DFT results

orthorhombic Sc3SbIn2F14 [#44], at 15 GPa | GGA-PBEsol | hole eff. mass (directional harmonic avg.): 3.552 m_0